Simulation summary

formula	space group	case	method	electron effective mass [m_e]
ScBiS3	R3c	(0001) biaxial strain, ε = -1%	vdW-DF2	0.76